DFT results

r2SCAN+rVV10//rev-vdW-DF2 run on the reaction CH2C(C)CH2* → CH2C(C)CH* + H* on Al-terminated RuAl(100) (remark: not checked against measurements) finished: reaction energy for separately adsorbed reactants and products = 1.70 eV